Formula & Symmetry & Case & Method & Volumetric strain [%] \\
\hline
ordered Ta0.5Nb0.5C & P-6 & at 2.5 GPa & GGA-PBE & -1.050 \\
LaLuAl2O6 & P4/mmm & at 2 GPa & GGA-PBE & -0.978 \\